Calculated properties

HSE06 gives the (130) facet of NaMgSO4F (space group C2/c) (top layer 2 O, then OF, from the bulk band edges) an electron affinity (EA) of 0.8 eV.
r2SCAN+U gives the (112) surface of SrLaCoO4 (space group I4mm) (ending in half a plane of Co over La and, on the other side, ending in half a plane of Co over Sr) a mean surface energy γ of 1.53 J/m^2 and a mean tensile surface stress averaged over in-plane directions of 0.3 N/m.
r2SCAN gives a random solid solution of Ge1.889Si1.111N4 (space group P63/m) a heat of formation of -0.6 eV atom⁻¹.
HSE06 predicts that the (001) facet of In2CuAgSe4 (space group I-4) (top layer a half-occupied layer of Se, then CuIn, from the bulk band edges) has an ionization energy of 5.2 eV.
r2SCAN gives the (001) facet of Zn2PdY (space group Cmcm) (top layer Zn, then YPd) an isotropic surface stress f (tensile positive) of 1.3 N/m.
RPA+ on r2SCAN's orbitals gives migration of the N(O)–Vac(O) pair in α-quartz germanium oxide (+1 charge state) (remark: r2SCAN's barrier changed by -0.34 eV from the smaller supercell to the larger, so it may not be converged in the cell's size; In r2SCAN a form with the empty site further from the guest, or the host further rearranged, lies up to 1.4 eV below the lowest compact form; The r2SCAN search in 243 sites also met a path whose top is at only about 2.0 eV; this method missed its lab check) a migration energy barrier for 3D percolation of 2.87 eV.
r2SCAN with HSE06 band edges predicts that sodium substituting for calcium (Na(Ca)) in calcium carbodiimide (CaCN2) (space group R-3m) (remark: further charges may be stable) has a zero-phonon line (ZPL) for electron capture at q = 0 of 3.96 eV, a lattice relaxation energy for electron capture by the 0 charge state of 0.75 eV, an average vibrational quantum for electron capture by a centre of charge 0 of 61 meV, a Huang–Rhys factor (lower bound) for electron capture in the 0 charge state of 12.2, a classical CC-diagram barrier to nonradiative electron trapping by a defect of charge 0 of 3.47 eV and a peak emission energy Eem for electron capture at charge 0 (if radiative) of 3.22 eV.
r2SCAN with HSE06 band edges gives interstitial hydrogen (H(i)) in BaZn2P2O8 (space group P21/c) a (+1/-1) CTL above the VBM of 4.12 eV and a (+1/-1) CTL below the CBM of 1.99 eV.
r2SCAN+rVV10 with HSE06 band edges predicts that indium on the magnesium site (In(Mg)) in SnIn2MgAs4 (space group I-42m) (at the chemical potential limit most favorable to the defect) has an E_form (EF at midgap) of -0.19 eV.
r2SCAN+rVV10 predicts that the (201) facet of potassium hexabromostannate(IV) (K2SnBr6) (space group P4/mnc) (top layer a half-occupied layer of Br, then a half-occupied layer of Br, a half-occupied layer of K2Br2, a half-occupied layer of Br, Sn, a half-occupied layer of Br and K2Br2) has an occupied surface-state energy relative to the VBM of 0.27 eV and an isotropic surface stress f (tensile positive) of 0.0 N/m.
r2SCAN predicts that niobium dissolved at low concentration in SnCoMn2 (space group Imm2) (remark: it replaces Co; with a chemical potential of -0.48 eV for the replaced atom) has a solution energy relative to the elemental solute of -0.51 eV.
r2SCAN+rVV10 predicts that the (10-10) facet of Sr5As3H (space group P63/mcm) (top layer As, then Sr, from the bulk band edges) has an electron affinity (EA) of 3.0 eV.
HSE06 predicts that the (100) facet of SrSnP2O8 (space group C2/c) (top layer a half-occupied layer of Sr, then O, from the bulk band edges) has an electron affinity (EA) of -0.1 eV.
r2SCAN+rVV10 predicts that the (0001) facet of RhNi2Te6 (space group P-31m) (top layer 3 Te, then Ni2Rh) has a γ_surf of 0.3 J/m^2.
HSE06 gives cobalt substituting for aluminum (Co(Al)) in aluminium nitride (AlN) a (+1/0) CTL above the VBM of 0.56 eV, a (+1/0) CTL below the CBM of 5.04 eV, a (0/-1) CTL above the VBM of 2.03 eV, a (0/-1) CTL below the CBM of 3.57 eV, a (-1/-2) CTL above the VBM of 5.51 eV and a (-1/-2) CTL below the CBM of 0.09 eV.
r2SCAN+rVV10 with HSE06 band edges gives magnesium on the zinc site (Mg(Zn)) in Zn2MgTe3 (space group Cc) (4a site, fractional coordinates 0.0, 0.25, 0.5, growth limit where the defect forms most readily) an E_form (EF at midgap) of 0.05 eV.
r2SCAN gives the (0001) facet of NiGdP (space group P63/mmc) (top layer Gd, then NiP and, on the other side, top layer NiP, then Gd) a mean surface energy γ of 1.81 J/m^2 and a mean tensile surface stress averaged over in-plane directions of 1.4 N/m.
r2SCAN predicts that the (100) surface of LaEr3S6 (space group P21/m) (ending in S over Er and S and, on the other side, ending in S over Er, S and S) has a mean surface energy γ of 0.83 J/m^2 and a mean tensile surface stress averaged over in-plane directions of 0.0 N/m.
r2SCAN with HSE06 band edges gives Ga on Cu's site in chalcopyrite CuGaS2 (space group I-42d) a number of singly occupied orbitals in the +2 charge state of 0.00, a number of singly occupied orbitals in the +1 charge state of 1 and a number of singly occupied orbitals in the 0 charge state of 0.00.
r2SCAN gives copper dissolved at low concentration in Al9Co2Sr (space group P6/mmm) (remark: it replaces Co) an E_sol at the solubility limit of 0.29 eV and a ΔV on adding the solute of 3.9 Å³ per solute atom.
HSE06 gives magnesium substituting for copper (Mg(Cu)) in SnCdCu2Se3S (space group Cm) a (+1/0) CTL above the VBM of 0.74 eV and a (+1/0) CTL below the CBM of 0.00 eV.
r2SCAN predicts that the fluorine–sulfur complex (F(O)–S(O)) in monoclinic gallia has a (+3/+1) CTL above the VBM of 0.33 eV.
r2SCAN predicts that Mg on Zr's site in monoclinic ZrO2 (space group P21/c) has a metastable (0/-1) CTL above the VBM of 0.77 eV and a metastable (-1/-2) CTL above the VBM of 0.36 eV.
HSE06 predicts that the (110) surface of In4GeS4 (space group Pa-3) (ending in half a plane of In2Ge2S2 over In, from the bulk band edges) has an electron affinity (EA) of 4.3 eV.
r2SCAN gives the (111) facet of lutetium nickelate perovskite (space group P21/c) (top layer 3 O, then O, from the bulk band edges) an ionization energy of 6.0 eV.
r2SCAN+rVV10 gives InTeCl (space group P21/c) an energy per unit area required to peel a layer from the bulk of 21.3 meV/Å^2, an E_exfoliation of 89 meV atom⁻¹ and an IE (monolayer) of 6.46 eV.
r2SCAN gives the (311) facet of rock-salt manganese(II) selenide (top layer a half-occupied layer of Se, then Mn) a γ_surf of 0.5 J/m^2.
r2SCAN+rVV10 predicts that the (110) facet of SnHgTl2Se4 (space group I-42m) (top layer a half-occupied layer of Tl, then Se, from the bulk band edges) has an ionization energy of 4.4 eV.
r2SCAN with HSE06 band edges predicts that interstitial antimony (Sb(i)) in Cu3SbS4 (space group Pmn21) (remark: further charges may be stable) has a number of singly occupied orbitals in the +2 charge state of 1 and a number of singly occupied orbitals in the +1 charge state of 0.00.
HSE06 predicts that the (10-11) facet of barium titanium oxide (BaTiO3) (space group P63/mmc) (top layer O (out of BaO3), then Ba, from the bulk band edges) has an ionization energy of 5.7 eV.
HSE06 predicts that the boron–fluorine complex (B(Ge)–F(i)) in zinc-blende SiGe (ordered alloy) (remark: B_Ge–F_i(0) can rearrange into a lower defect; B_Ge–F_i can rearrange into a lower defect) has a (0/-2) CTL above the VBM of 0.85 eV and a (0/-2) CTL below the CBM of 0.25 eV.
r2SCAN+rVV10 with HSE06 band edges gives Sb on Sn's site in 2H-SnS2 (space group P-3m1) a (+1/0) CTL above the VBM of 1.45 eV, a (+1/0) CTL below the CBM of 0.87 eV, a (0/-1) CTL above the VBM of 1.82 eV and a (0/-1) CTL below the CBM of 0.50 eV.